Calculated properties

- FeCu2SiSe4 (space group No. 42), neutral selenium vacancy (VSe) (site 1 of 2), 32-atom cell, μi = μi(pure element): vdW-DF2 (remark: doubtful: it includes the strain energy of another functional's geometry) formation energy E_f 0.41 eV
- Pt2In3 (space group P-3m1), Au substituting for Pt, 1 in 18: r2SCAN ΔE_sub 0.97 eV
- Ni8Pt3Fe3Mn2 (space group No. 6), substitutional molybdenum on the manganese site (MoMn) (next to 1 Fe, 1 Mn, 8 Ni and 2 Pt), 1/4 substitution: PBEsol ΔE_sub 0.04 eV
- Pd5Pt (space group No. 187), (11-20)-oriented surface, 5.4 Å thick: HSE06 density of states N(E) averaged over approximately EF ± 0.2 eV 1.110 states/eV per atom
- BiIn3Au3Sb2 (space group No. 156): PBEsol length of lattice vector a 4.631 Å, lattice constant c 12.12 Å, ρ 10.24 g/cc, mean nearest-neighbour distance 2.869 Å, separation of the closest pair of atoms 2.825 Å
- VTaGe (space group No. 129): PET-OMat-S (machine-learned potential) (remark: without LO-TO splitting) maximum zone-center phonon frequency (no LO-TO splitting) 313 cm^-1
- CuLaMg4 (space group No. 189), neutral magnesium vacancy (VMg) (next to 2 Cu, 2 La and 8 Mg), cell size N_atoms = 54: PBEsol density of states N(E) averaged over approximately EF ± 0.4 eV 0.674 states/eV per atom
- PtIr3Zr2Si4 (space group No. 115), neutral zirconium on the iridium site (ZrIr) (4-fold site), 40-atom cell, μi = μi(pure element): PET-OMat-S (machine-learned potential) formation energy E_f 1.51 eV